compound & space group & method & remark & E_f [eV/atom] & experiment \\
\hline
In2GaAlO6 & P-6m2, #187 & DFT (PBE) & doubtful: it includes the strain energy of another functional's geometry & -1.94 & - \\
Na4OsN2S & P4/mmm, #123 & MACE-MPA-0 (machine-learned potential) & - & -0.32 & - \\
Ge4Si & C2/m, #12 & DFT (PBE) & doubtful: it includes the strain energy of another functional's geometry & 0.03 & - \\
Ta2W3C2N3 & Pm, #6 & AM05 & - & -0.78 & - \\
PtIrAgCu & P3m1, #156 & DFT-LDA & doubtful: it includes the strain energy of another functional's geometry & 0.21 & - \\
Sr3Hf2ZrO9 & P4/mmm & SCAN & doubtful: it includes the strain energy of another functional's geometry & -3.70 & - \\
GaSe & F-43m, #216 & PBE+D3(BJ) & - & -0.18 & GaSe (phase not stated): formation enthalpy -161.2 kJ/mol \\
Mn3Fe3Cd2 & P-6m2, #187 & r2SCAN meta-GGA & doubtful: it includes the strain energy of another functional's geometry & 0.52 & - \\
PbMg2SSe2 & P-3m1, #164 & PET-OMAD-S (machine-learned potential) & - & -1.04 & - \\
Cd2Be2S3Te & P3m1 & DFT (PBE) & - & -0.53 & - \\
CaBiS2F & P4/nmm, #129 & PET-MAD-S 1.6+D3(BJ) (machine-learned potential) & - & -2.06 & - \\
Pb6SnSe7 & I4/mmm & MACE-MPA-0 (machine-learned potential) & - & -0.55 & - \\